La<sub>2</sub>BiO<sub>2</sub> (No. 139) / r2SCAN+rVV10 / mean atomic volume 23.3 Å³/atom
Zr2MoC3 (P63/mmc) / r2SCAN meta-GGA / density 7.29 g/cm³ / E<sub>coh</sub> 7.37 eV per atom / DOS at the Fermi level 0.021 per eV per atom
3R-LaCuO<sub>2</sub>, (01-12) surface / r2SCAN meta-GGA / surface energy σ 0.60 J/m²
Lu2PtO2 (P-3m1) / r2SCAN+rVV10 / formation enthalpy -2.81 eV per atom
Li<sub>6</sub>Mg<sub>2</sub>CdSi<sub>3</sub>Te<sub>12</sub> (No. 82) / Meep, on r2SCAN with the gap of HSE06 / WGP extinction ratio at 248 nm 63.8 dB / WGP transmittance at 248 nm 41 %
Co<sub>3</sub>CrO<sub>6</sub> (No. 146) / r2SCAN meta-GGA (remark: the magnetic order is undecided) / maximum local magnetic moment 2.30 μB / saturation magnetisation μ_0M_s 0.40 T / E(lowest non-FM order) − E(FM) 2 meV per magnetic atom
SnGeS<sub>2</sub> (No. 26) / r2SCANh / magnetization M 0.00 μ_B/atom
SrSbSe2F (Pca21) / r2SCAN+rVV10 / magnetization M 0.00 μ_B/atom